DFT results

1. a-Al0.9Nd0.1O0.91N0.39–GaN interface: dielectric-dependent PBE0 (remark: a learned potential made the glass; 4f levels left out) calculated Eg (insulator) 5.21 eV
2. a-BaZrO3–4H-SiC interface: dielectric-dependent PBE0 (remark: a learned potential made the glass) calculated Eg (insulator) 5.39 eV
3. a-Ti0.6Hf0.4O1.71N0.19–4H-SiC interface: dielectric-dependent PBE0 (remark: a learned potential made the glass) calculated Eg (insulator) 4.29 eV
4. a-Al0.7Mg0.3O1.35–GaN interface: dielectric-dependent PBE0 (remark: a learned potential made the glass) calculated Eg (insulator) 6.96 eV